DFT results

formula  case  theory  remark  formation energy at the electrode's Fermi level (against fcc Al and Si) [eV]
Al on Si's site in a stack of amorphous SiO2 between Mo(110) electrodes with 1.8 more O per nm²  3.2 Å from the electrode's outer plane at interface 1, in the amorphous SiO2, at a site bonded to 4 O, 8.9×10¹³ per cm²  DFT (r2SCAN)  one site in one model; includes a wider rearrangement of the stack; not checked against measurements  -1.31